Calculated properties

compound	system	functional	remark	result
amorphous InGaZnO4 (cooled at 3 K/ps)	In atom (bonded to 5 O; 2.57 Å from the defect) at interstitial H (charge -1; as a hydroxyl; nearest metals In at 2.5 Å, Zn at 2.6 Å, In at 2.6 Å, Ga at 2.8 Å and Zn at 2.8 Å)	r2SCAN meta-GGA	such values missed their lab check, which had only other elements; a learned potential made the glass; it may ionize in a larger cell; metals trap two of the electrons, and in HSE06 such forms are almost never as stable as charge +1	C_Q(¹¹⁵In) 85 MHz; electric field gradient asymmetry parameter 0.45
(10-10) face of beta-Si₃N₄ carrying 4.5 NH₂ and 4.5 NH groups per square nanometer	etch step (*N)3Si(NH2) + HF(g) + HF(g) → (*N)2SiF(NH2) + *NH + HF(g) (HF breaking the Si-N back bond, with a second HF as the proton's relay), supercell cross-section 1.32 nm²	r2SCAN+rVV10	a lower adsorbed state, with the proton already passed, may exist; a proton is already shared or passed in the adsorbed state	E_coads(with ZPE) − E_coads(without ZPE) for both molecules before reaction 0.18 eV